Simulation summary

Task: estimate the PBE result for LiNiAlSi (F-43m).
Answer: cell volume per atom 12.1 Å^3/atom

Q: What does r2SCAN give for Ca12Pt2Cd3 (No. 139)?
A: The cell volume per atom is 31.7 Å^3/atom.

Q: What does HSEsol give for KHgSb (No. 194)?
A: The cell volume per atom is 33.9 Å^3/atom.

Q: What does r2SCAN give for GdPtSn (No. 62)?
A: The cell volume per atom is 22.2 Å^3/atom.